Computed values

Compound; Space group; System; Functional; Result
Nb2V2Pt; Pm, no. 6; 55% unlike-species pairs, Pm ordering; PET-MAD-S 1.6 (machine-learned potential); formation energy from the elements -0.21 eV/atom
RbCaVI2Cl4; C2, no. 5; antiferromagnetic order between adjacent (010) planes; WC; maximum local spin moment 1.991 μB
TiNi4Zn2Ge; P4/mmm, no. 123; 67% unlike-species pairs, P4/mmm ordering; r²SCAN+rVV10; volume per atom 12.0 A^3/atom
V2Ru; I4/mmm; -; PET-OMat-S (machine-learned potential); formation energy from the elements -0.32 eV/atom